Computed values

[DFT-LDA] Ga₂SeTe (GaSe structure) bilayer, layers ordered Te-Ga-Ga-Se then Se-Ga-Ga-Te going up, under AbbA BccB → AbbA CaaC sliding, registry given bottom first, anions in caps (remark: the same calculation in r2SCAN+rVV10 missed its lab check): width of a shear domain wall (Frenkel-Kontorova model) = 3.73 nm
[r2SCAN+rVV10] a bilayer of α-In2Se3-type In2Te3 (fourfold side up) on α-In2Se3-type In2Te3 (fourfold side down) sliding from AbBcA BaCcB to AbBcA CbAaC stacking, sites lettered from the bottom, anions in capitals (remark: this method missed its lab check; a layer's own planes slip at some shifts, so it may keep its form only by symmetry): width of a shear domain wall (Frenkel-Kontorova model) = 3.33 nm
[r2SCAN+rVV10] 0°-aligned GaS bilayer with one layer shifting laterally from AbbA BccB to AbbA CaaC registry, biaxial strain ε = -4%, site order: bottom to top, uppercase = anion (remark: this method missed its lab check): width of a shear domain wall (Frenkel-Kontorova model) = 5.21 nm
[r2SCAN+rVV10] bilayer of GaSe-type GaInSe2 (Se-Ga-In-Se from the bottom) on GaSe-type GaInSe2 (Se-In-Ga-Se from the bottom) sliding from AbbA BccB to AbbA CaaC stacking, registry given bottom first, anions in caps (remark: this method missed its lab check): width of a shear domain wall (Frenkel-Kontorova model) = 3.85 nm
[r2SCAN+rVV10] a parallel bilayer of GaSe sliding from AbbA BccB to AbbA CaaC stacking, at -2% biaxial strain, sites lettered from the bottom, anions in capitals (remark: this method missed its lab check): width of a shear domain wall (Frenkel-Kontorova model) = 4.79 nm
[r2SCAN+rVV10] stack of two antiparallel GeI₂ monolayers slipping from the AbC AcB to the AbC BaC stacking sequence, registry given bottom first, anions in caps (remark: this method missed its lab check): width of a shear domain wall (Frenkel-Kontorova model) = 3.19 nm
[DFT-LDA] a bilayer of GaSe-type GaInTe2 (Te-In-Ga-Te from the bottom) on GaSe-type GaInTe2 (Te-Ga-In-Te from the bottom) sliding from AbbA BccB to AbbA CaaC stacking, sites lettered from the bottom, anions in capitals (remark: the same calculation in r2SCAN+rVV10 missed its lab check): width of a shear domain wall (Frenkel-Kontorova model) = 3.38 nm
[DFT-LDA] pair of identically oriented H-WTe₂ monolayers gliding over each other from AbA BcB to AbA CaC stacking, registry given bottom first, anions in caps (remark: the same calculation in r2SCAN+rVV10 missed its lab check): width of a shear domain wall (Frenkel-Kontorova model) = 3.38 nm